Calculated properties

HSE06-D3(BJ)//r2SCAN+rVV10 predicts that an inhibitor layer of trimethoxy(phenyl)silane (bound by SiPh(OMe)3 + H* → SiC8H11O2* + CH4O) on amorphous Al2O3 with 7.2 OH per nm² (1.11 nm² cell) (remark: r2SCAN+rVV10 missed its lab check on layers' densities and losses; one patch of a glass that a learned potential made; sensitive to the site; the full layer is bonded otherwise than a lone molecule; the slab has a lower form) has a saturated surface coverage, with filling stopped when sites run out or the energy gain per further molecule is more than 1.2 eV below that of the first of 2.7 molecules per nm².